DFT results

Calculations on electron carriers in trirutile zinc antimonate with r²SCAN with spin–orbit coupling yield a S at carrier concentration 1e+18 cm⁻³ and T = 600 K of -407 μV K⁻¹, a S at carrier concentration 1e+19 cm⁻³ and T = 600 K of -216 μV K⁻¹ and a S at carrier concentration 1e+20 cm⁻³ and T = 600 K of -72 μV K⁻¹. Calculations on scheelite-type sodium metaperiodate (temperature: 300 K) with r2SCAN yield a cutoff frequency for 50% of the phonon heat transport of 53 cm^-1 and a cutoff frequency for 90% of the phonon heat transport of 246 cm^-1.